First-principles data

[HSE06 hybrid DFT] V_O near the interfaces of a Hf₀.₅Zr₀.₅O₂/SiO₂ bilayer on Si(001), depth 0.9 Å in the amorphous SiO₂, from interface 2 (the first interface between SiO₂ and Hf₀.₅Zr₀.₅O₂), site with 1 Si + 1 Zr neighbours (remark: one site in one model; a metastable level; this method missed its lab check): vertical charge transition level above the Si VBM (charge +1 → 0) = 1.50 eV, E(q = 0, geometry of q = +1) − E(q = 0, relaxed geometry) = 1.49 eV, mass-weighted distortion ΔQ (+1/0) = 7.5 amu^½ Å
[HSE06 hybrid DFT] N_i near the SiO₂/Si(001) interface in model 2, depth 1.3 Å in Si (interface 1), bonded to 3 Si in charge state +1 and to 3 Si in charge state -1 (remark: one site in one model; a metastable level; includes a wider rearrangement of the stack; the defect moves or rebonds away from this site; this method missed its lab check; includes rebonding): vertical charge transition level above the Si VBM (charge 0 → +1) = 0.07 eV, E(q = +1, geometry of q = 0) − E(q = +1, relaxed geometry) = 0.78 eV, mass-weighted distortion ΔQ (+1/0) = 17.8 amu^½ Å